{"formula": "orthorhombic intermetallic CoInSn2", "sg": "Immm", "xc": "DFT (r2SCAN)", "ΔHf [eV atom⁻¹]": 0.01}
{"formula": "Ba4MnFeNbSbO12", "sg": "P42mc", "xc": "DFT (r2SCAN)", "ΔHf [eV atom⁻¹]": -2.64}